Task: estimate the PET-MAD-S 1.6 (machine-learned potential) result for monoclinic Ba4Au2AsP (space group #10).
Answer: Voigt–Reuss–Hill shear modulus 17.22 GPa, Hill-averaged Young's modulus 43.95 GPa, ν_VRH 0.276, longitudinal wave velocity of the polycrystalline aggregate 3.071 km s⁻¹, shear sound speed (polycrystalline) 1.708 km s⁻¹ and θD from elastic constants 170.1 K

Task: estimate the PET-OMAD-S (machine-learned potential) result for rhombohedral CdZn6O7 (space group #160).
Answer: Voigt–Reuss–Hill shear modulus 34.06 GPa, Hill-averaged Young's modulus 94.26 GPa, stiffness matrix element C11 189.1 GPa, stiffness matrix element C12 108.1 GPa, stiffness matrix element C13 98.90 GPa and stiffness matrix element C33 225.9 GPa

Q: What does MACE-MPA-0 (machine-learned potential) give for tetragonal TaNi6In (space group #123)?
A: The Voigt–Reuss–Hill shear modulus is 91.10 GPa, the Hill-averaged Young's modulus is 233.6 GPa, the stiffness matrix element C11 is 275.1 GPa, the stiffness matrix element C12 is 143.2 GPa, the stiffness matrix element C13 is 132.8 GPa and the stiffness matrix element C33 is 244.0 GPa.

Task: estimate the SevenNet-0 (machine-learned potential) result for rhombohedral ordered ZnSe0.8Te0.2 (space group #160).
Answer: Voigt–Reuss–Hill shear modulus 19.08 GPa, Hill-averaged Young's modulus 51.22 GPa, stiffness matrix element C11 84.98 GPa, stiffness matrix element C12 41.63 GPa, stiffness matrix element C13 35.02 GPa and stiffness matrix element C33 93.33 GPa

Task: estimate the r²SCAN result for monoclinic Ag2HgSnSSe3 (space group #8).
Answer: Voigt–Reuss–Hill shear modulus 12.88 GPa, Hill-averaged Young's modulus 35.48 GPa, ν_VRH 0.377, longitudinal wave velocity of the polycrystalline aggregate 3.264 km s⁻¹, shear sound speed (polycrystalline) 1.450 km s⁻¹ and θD from elastic constants 161.9 K

Task: estimate the MACE-MPA-0 (machine-learned potential) result for tetragonal CuNiSn (space group #129).
Answer: Voigt–Reuss–Hill shear modulus 24.45 GPa, Hill-averaged Young's modulus 67.75 GPa, stiffness matrix element C11 130.4 GPa, stiffness matrix element C12 67.21 GPa, stiffness matrix element C13 80.09 GPa and stiffness matrix element C33 194.8 GPa

Q: What does PET-OMat-S (machine-learned potential) give for orthorhombic Co2CuAl3 (space group #65)?
A: The Voigt–Reuss–Hill shear modulus is 54.26 GPa, the Hill-averaged Young's modulus is 145.4 GPa, the ν_VRH is 0.340, the longitudinal wave velocity of the polycrystalline aggregate is 6.117 km s⁻¹, the shear sound speed (polycrystalline) is 3.013 km s⁻¹ and the θD from elastic constants is 438.1 K.

Q: What does PET-OMAD-S (machine-learned potential) give for trigonal CSi5 (space group #156)?
A: The Voigt–Reuss–Hill shear modulus is 58.11 GPa, the Hill-averaged Young's modulus is 146.9 GPa, the stiffness matrix element C11 is 169.7 GPa, the stiffness matrix element C12 is 52.77 GPa, the stiffness matrix element C13 is 64.75 GPa and the stiffness matrix element C33 is 249.0 GPa.